Calculated properties

DFT-r2SCAN predicts that C5V2W3 (P-6m2, No. 187) has a shear modulus G of 216 GPa and a Young's modulus of 539 GPa.
r2SCAN+U predicts that CrNa2O4Ti (C2/m, No. 12) (remark: the magnetic order is undecided) has a net spin moment of 0.25 μB per atom.
r2SCAN+rVV10 gives AgCDy3 (Pm-3m, No. 221) (remark: 4f moments left out) a net spin moment of 0.13 μB per atom.
DFT-r2SCAN gives Ba2Ga2Li2Pt13 (C2/m, No. 12) (NSP calculation) an atomic volume of 17.7 Å³/atom.
r2SCAN+rVV10 gives AgLi2P2Y (P3m1, No. 156) an atomic volume of 16.7 Å³/atom.
DFT-r2SCAN predicts that IrKS6Sn2 (C2/m, No. 12) has a net spin moment of 0.00 μB per atom.
DFT-PBE predicts that FeNa2NbO6 (R3, No. 146) has a net spin moment of 0.00 μB per atom.
r2SCANh gives LiO4ScTi (P1, No. 1) a calculated min. direct gap of 4.75 eV and a theoretical density of 3.60 g cm⁻³.